First-principles data

inverse Heusler Mn2RuSn (space group F-43m), -1.5% biaxial strain in the (111) plane by DFT (LDA) → density of states within about 0.2 eV of the Fermi level 1.737 states/eV per atom, mean Fermi velocity 1.315 10⁵ m/s, spin polarisation near the Fermi level -15.80 %, largest spin moment on one atom 2.983 μB